Simulation summary

## intermediate for aqueous cleavage of the Sc-N bond in the ScF₂(H₂O)-NHSc(OH)₂(H₂O) cluster model of ScN by HF in the presence of H₃O⁺, 3 further explicit waters, etchant at 1 mol/L, its parts already together, a path on which the metal first binds the new group; at this point: with the bond whole and a new group other than water on the metal
ωB97M-V/SMD//B3LYP-D4 results
Sc-N Wiberg bond order (bond to the leaving group): 0.44
intrinsic atomic orbital charge on the central Sc: 1.42 e
intrinsic atomic orbital charge on the leaving N: -0.99 e